[r2SCAN, from the optical spectrum] Ba1 P1 Pt1 [P-6m2]: conduction-electron plasma energy = 4.62 eV
[vdW-DF3-opt2] Ge2 Pb1 S3 [Cmc2_1]: formation energy per atom = -0.39 eV/atom